First-principles data

Cu$_{2}$K$_{3}$RbAs$_{2}$ [Pm] | r2SCAN+rVV10 shifted to the HSE06 gap | refractive index n (λ → ∞): 2.47 | high-frequency dielectric constant: 6.09 | 589 nm refractive index: 2.94 | Δn (long-wavelength limit): 0.375 | refractive-index anisotropy at 589 nm: 0.776 | direct absorption onset at α = 1 μm⁻¹: 2.20 eV